Computed values

[r²SCAN+rVV10] Na2Ba5Br12 (C2/m): calculated band gap = 4.5 eV
[HSE] Rb2Pu(BO3)2 (R-3m): calculated band gap = 2.8 eV
[HSE] K2Tl3GaBr6 (C2/m): calculated band gap = 3.1 eV
[HSE] Mn3In2Cl8 (C2/m): calculated band gap = 4.2 eV